Q: What does DFT (r2SCAN) give for the point defect C_B in CrB-type NiB (12.5% C)?
A: The density of electronic states g(E) within roughly 0.4 eV on either side of the Fermi level is 0.326 states/eV per atom.